Computed values

| crystal | space group | case | theory | remark | result |
|---|---|---|---|---|---|
| the reaction SiCl3I* → SiCl3* + I* on Si-terminated HfSi(210) (axes b < c < a) | - | - | RPBE//rev-vdW-DF2 | the barrier may be too low, as DFT didn't follow the whole path; it probably has a faster way to split | E<sub>TS</sub> − E(gas-phase reactant) -0.64 eV |
| gas-phase dissociative electron attachment e⁻ + S(OH)(OiPr) → S(OH)⁻ + OiPr | - | - | PBE0-D3(BJ)//ωB97X-D3(BJ) | not checked against measurements | thermochemical threshold at 0 K 1.22 eV |
| methylated amorphous SiO2 (a model of SiOCH), with 2.8 Si-CH3 and 1.4 OH per nm², carrying the product of O-H* + Ru(tmm)(CO)3 → O-Ru(CO)3(tmm·H)* | - | reaction Ru(CO)3(tmm·H)* + H2 → RuH(CO)3* + tmm·H2, 1.45 nm² supercell, gas pressure 10 Pa | transition-state theory on optB88-vdW//r2SCAN+rVV10 | not checked against measurements; one patch of a glass that a learned potential made; the precursor's own reaction is doubtful; the slab may have a lower form | log10(net TOF / s⁻¹) at 150 °C, without competing reactions -10.8; log10(net TOF / s⁻¹) at 250 °C, without competing reactions -8.2; log10(net TOF / s⁻¹) at 350 °C, without competing reactions -6.4; log10(net TOF / s⁻¹) at 450 °C, without competing reactions -5.1 |
| adsorbate-free Mo(110) | - | surface Mo atom (bonded to H and 10 Mo, and to C of the adsorbate; level with the adsorbate-free surface's top heavy atom; one of 2 alike) beside reacted EtI (split into C2H5 (on Mo) and I (on Mo)), 0.89 nm⁻² coverage | r2SCAN on r2SCAN+rVV10 geometries | other products may be lower | net Bader charge of the molybdenum atom in the ground state 0.15 e; Bader atomic charge q(Mo) in the core-hole final state, hole charge counted -0.30 e; range of initial-state Mo 3d5/2 core-level shifts among like atoms (max − min) 0.11 eV |
| reaction [Fe(H<sub>2</sub>O)<sub>6</sub>]³⁺ ⇌ [Fe(OH)(H<sub>2</sub>O)<sub>5</sub>]²⁺ + H⁺ in aqueous solution | - | - | ωB97M-V/SMD//B3LYP-D4 with 12 explicit outer waters | this method missed its lab check; the method's mean absolute error on like measurements is 1.6 log units | pK_a at 25 °C 1.7; standard molar Gibbs energy of reaction at 25 °C 9.8 kJ mol⁻¹ |
| gas-phase electron-impact dissociative ionization SnH<sub>2</sub>(CF<sub>3</sub>) + e⁻ → CF<sub>3</sub>⁺ + SnH<sub>2</sub> + 2e⁻ | - | - | r2SCAN-D4//ωB97X-D3(BJ) | not checked against measurements | thermochemical threshold at 0 K 10.77 eV |
| the gas-phase dissociative electron attachment e⁻ + PH2(OiPr) → PH2 + OiPr⁻ | - | - | r2SCAN-D4//ωB97X-D3(BJ) | not checked against measurements | thermochemical threshold at 0 K 1.44 eV |
| gas-phase reaction AlMe2(OSiMe3) → AlMe2 + OSiMe3 | - | - | a collision-limit estimate on ωB97M-V//PBE0-D3(BJ) | not checked against measurements | upper-bound log10 k(p→∞) at 200 °C, with k in s⁻¹ -44.6; upper-bound log10 k(p→∞) at 300 °C, with k in s⁻¹ -33.5; upper-bound log10 k(p→∞) at 400 °C, with k in s⁻¹ -25.7 |
| SnO<sub>2</sub> (tetragonal, P42/mnm) with 3.12% Ta occupancy of the Sn site (8.6×10²⁰ cm⁻³) | - | periodic neutral impurities, r2SCAN lattice of the undoped host, spin-orbit coupling neglected | LAK on r2SCAN geometries | not checked against measurements | mean energy of the lowest Ta d level in the conduction band (above the valence band edge) 3.58 eV; bottom of the lowest Ta d level in the conduction band (above the valence band edge) 3.51 eV; top of the lowest Ta d level in the conduction band (above the valence band edge) 3.65 eV; filling of the lowest Ta d level in the conduction band 0.0 %; share on Ta of the lowest Ta d level in the conduction band 64 % |
| Ni2Si | Pnma | Ni on Si's site paired with one Si vacancy | DFT (PBEsol) | not checked against measurements | E<sub>bind</sub> (Si vacancy and Ni on Si's site, energy released on pairing) -0.03 eV |
| Ir | Fm-3m | freestanding 1.78-nm-thick (111)-oriented thin film, 8-atomic-layer slab, ordered H adsorption on the top side at a coverage of 7.8 × 10¹⁴ atoms/cm², conduction along [1-21] at 300 K | r2SCAN meta-GGA | not checked against measurements | ballistic-limit G/W 33.4 G₀/nm; ballistic conductance per unit area 1.45 ×10¹⁵ S/m²; ballistic conductance per area normalized to the bulk value 0.732; bulk-normalized conductivity (CRTA, same τ as bulk) 0.577; ballistic conductance normalised by that of the bare film for the same transport direction 0.866 |
| H-covered 4H-SiC(000-1) | - | reaction SiHCl(g) + H* → SiH2Cl* (insertion in a surface bond) at a surface C atom, 0.98 nm² cell | r2SCAN+rVV10 | - | R(Si-C) in the transition-state geometry, new bond 2.26 Å; R(Si-H) in the transition-state geometry, new bond 1.52 Å; R(C-H) in the transition-state geometry, bond broken 1.50 Å; ν<sub>i</sub>(TS), lower bound 1164 1/cm |
| [BaCl(H<sub>2</sub>O)<sub>7</sub>]⁺(aq) | - | distorted dodecahedral, singlet | B3LYP-D4/C-PCM with no outer waters | - | bond distance d(O–H) for the H with the most positive atomic charge 0.970 Å; zero-point energy 426.6 kJ mol⁻¹; coordination number of the Ba center 8 |
| Mo native oxide, modeled as a-MoO<sub>3</sub> with 4.1 OH/nm² | - | reaction HfCp2Cl2 → Hf(C5H5)2Cl* + Cl* (HfCp2Cl2 = dichlorobis(cyclopentadienyl)hafnium), supercell area of 1.46 nm² | r2SCAN+rVV10 | not checked against measurements; one patch of a glass that a learned potential made | reaction energy to the adsorbed products, relative to the separated reactants -1.29 eV |
| zb-GaN:Sb with Sb on 4.17% of cation sites | - | relaxed lattice parameters and positions (zero stress), one Ga<sub>46</sub>Sb<sub>2</sub>N<sub>48</sub> SQS, no configurational averaging | DFT (PBEsol) | not checked against measurements | unit-cell edge length a 4.529 Å |
| clean copper (111) surface | - | reaction CoCp2 → Co(C5H5)* + C5H5* (CoCp2 = bis(cyclopentadienyl)cobalt) at a full inhibitor layer of aniline (bound by aniline → C6H6N* + ½ H2; 5.4 per nm²), less one molecule per cell,, 1.48 nm² supercell, gas pressure 10 Pa | transition-state theory on optB88-vdW//r2SCAN+rVV10 | not checked against measurements; a surface atom is drawn up, over an unknown barrier; from a constrained structure, not a true saddle; with estimated vibrations | log10 of the forward rate constant from the adsorbed state (s⁻¹) at 250 °C -25.1 |